When the ligand transfer F* + AlCl(CH3)2 → CH3* + AlFCl(CH3), which hands CH3 to a top Zn atom (originally bonded to 4 F and 1 O) on fluorinated wz-ZnO(10-10), 11.9 F nm⁻² (1.34 nm^2 surface supercell) is calculated with transition-state theory on r2SCAN+rVV10 (remark: this method missed its lab check on barriers; a higher saddle may lie on the way; a lower path may exist; the products lie above the transition state; the surface is metastable, as it has a lower form), the common logarithm of the elementary-step rate constant in s⁻¹ at 150 °C, referenced to the adsorbed state is -0.6, the common logarithm of the elementary-step rate constant in s⁻¹ at 250 °C, referenced to the adsorbed state is 1.9 and the common logarithm of the elementary-step rate constant in s⁻¹ at 350 °C, referenced to the adsorbed state is 3.6.